{"formula": "AlGeTe", "sg": "R-3m", "xc": "HSE06, on optB86b-vdW's cells", "change in the HSE06 energy gap upon 1% in-plane stretching [meV]": -286}